Rb$_2$SrI$_3$Br [Immm] by r²SCAN+rVV10 → 4p orbital population per Rb atom (occupied states) 6.0, rubidium 4p band centre (filled states only, valence band top at zero) -10.06 eV, 5p orbital population per I atom (occupied states) 5.8, iodine 5p band centre (filled states only, valence band top at zero) -0.78 eV, 4p orbital population per Br atom (occupied states) 5.8, bromine 4p band centre (filled states only, valence band top at zero) -1.81 eV
Sc$_2$Zr$_3$Sn$_4$ [P2$_1$/c] by r²SCAN → 5p orbital population per Sn atom (occupied states) 3.1, occupied Sn 5p band centre relative to E$_F$ -2.52 eV